DFT results

Task: estimate the harmonic transition-state theory on rev-vdW-DF2 result for the reaction Ru(CH2CHCHCH2)(PhEt)* → Ru(CH2CHCHCH)(PhEt)* + H* on Ru(10-11) (PhEt: ethylbenzene) (remark: this method missed its lab check on barriers).
Answer: 300 °C reverse rate constant per site at unit coverages, log10(k/s⁻¹) 9.7